- [Mn(C2H6O7P2)(H2O)4]⁺ cation in water, octahedral, quintet, ligand bound by 2 phosphoryl O, protonated at alcohol O and phosphoryl O ×2; ligand, in any protonation state: 1-hydroxyethane-1,1-diphosphonate: B3LYP-D4/C-PCM with no outer waters harmonic wavenumber of the highest-frequency mode 3827 cm^-1
- aqueous [TeO2(C2H4NO2)2(OH)]⁻ ion, distorted octahedral, singlet, ligand bound by 2 amine N and 1 carboxyl O; ligand, in any protonation state: glycinate: B3LYP-D4/C-PCM with no outer waters harmonic wavenumber of the highest-frequency mode 3733 cm^-1
- aqueous [Ge(C2H3NO2)(OH)4]²⁻, octahedral, singlet, ligand bound by 1 O on N and 1 carbonyl O; ligand, in any protonation state: acetohydroxamate: B3LYP-D4/C-PCM with no outer waters harmonic wavenumber of the highest-frequency mode 3819 cm^-1